First-principles data

SnS-based alloy (SnSe fraction: 35%, dopant: Na, doping level: 10^18.62/cm³, growth temp.: 200 °C, anion share: 1) by r²SCAN => log10 of the holes per cm³ 18.98, acceptor level 0.00128 eV, supersaturation -0.194 eV
NaBa$_{3}$SbO$_{6}$ (R$\bar{3}$c) by r2SCAN => volume 16.6 Å³/atom
(111)-oriented Nowotny–Juza LiCdAs surface by r²SCAN+rVV10 (remark: may be polar) => surface energy 0.68 J/m2
antiperovskite Ni$_{3}$ZnC by PBEsol => volume 10.3 Å³/atom
Ta3O4F7 (C2/m) by r²SCAN+rVV10 => formation energy -3.32 eV/atom
4H-SiC:Al ([Al] = 10^17.5 cm⁻³, growth temperature 1450 °C, anion share 1) by HSE06 defect energies in mass action (remark: an upper limit) => log10 of the compensating charge per cm³ 12
ordered Na$_{0.2}$Li$_{0.8}$Cl (R$\bar{3}$m) by a fit to the RPA's screening (on r²SCAN's bands) => inverse range of the screening 1.29 Å⁻¹
orthorhombic BaCu$_{2}$S$_{2}$ by r2SCAN => density 5.67 g/cm³, energy above competing phases 3 meV/atom, cohesive energy 4.27 eV/atom
(0001)-oriented GeNbS$_{2}$ surface (P$\bar{6}$m2) by r2SCAN (remark: perhaps lowered by a distortion) => surface energy 0.35 J/m2
LaPdBi (F$\bar{4}$3m) by r²SCAN+rVV10 => formation energy -1.09 eV/atom
ZrPtZn$_{2}$ (Fm$\bar{3}$m) by r2SCAN => density 11.11 g/cm³, cohesive energy 4.17 eV/atom, states at Fermi level 0.319 per eV per atom
Rh$_{2}$Sb (Pnma) by r2SCAN => formation energy -0.37 eV/atom
RbTaO3 (Pm-3m) by HSE06 => computed least direct gap 3.93 eV
Ac$_{2}$ScSiAs (P4/nmm) by r2SCAN (remark: the magnetic order is undecided) => largest atomic moment 0.55 μB, magnetisation 0.00 T, size of the spin polarisation at Fermi level 0.0 %, lead of parallel spins over the best other order -1 meV per magnetic atom
DyAlO3 (R-3c) by r2SCAN => density 7.85 g/cm³, energy above competing phases 25 meV/atom; vs measured: DyAlO3 (perovskite, Pnma): density 7.702 g/cm³ (from unit-cell volume)
PrCoSi$_{3}$ (I4mm) by r2SCAN (remark: 4f moments left out) => net magnetic moment 0.00 μB/atom